First-principles data

* cubic GaP, point defect Zn_i, net charge +2 e: DFT (r2SCAN) on-site force constant of Zn (in any direction) 5.6 eV/Å²
* c-In2O3, point defect Zn_In, C2 site of the In sublattice, net charge -1: DFT (PBEsol) on-site force constant of Zn (softest direction) 4.7 eV/Å², on-site force constant of Zn (intermediate direction) 6.9 eV/Å², on-site force constant of Zn (stiffest direction) 7.9 eV/Å²